Simulation summary

bare Co(0001), surface Co atom (bonded to 9 Co, and to Si and I of the adsorbate; 0.1 Å above the adsorbate-free surface's top heavy atom; one of 2 alike) beside reacted SiI4 (split into Si (on Co) and 4 × I (on Co)), coverage 1.19 per nm² by r²SCAN on r²SCAN+rVV10 geometries (remark: other products may be lower) -> Bader charge on Co in the ground state -0.07 e, final-state Bader charge of Co, including the core-hole charge -0.13 e, on-site spin magnetic moment μs of Co (ground state, no core hole) 1.62 μB, spin magnetic moment localised on the cobalt site with the core-level vacancy present 0.32 μB